First-principles data

Crystal & Symmetry & Case & Functional & Average outward relaxation of the first-neighbor shell around the defect [Å] & Maximum displacement of a host atom from its unrelaxed position [Å] \\
\hline
potassium sodium lithium telluride (KNaLi2Te2) & Pmma & neutral point defect V_{Li}, 24-atom supercell & PBEsol & 0.031 & 0.149 \\
PbGe2SeTe2 & P3m1 & neutral point defect Ge_{Pb}, 24-atom supercell & r2SCAN & -0.200 & 0.203 \\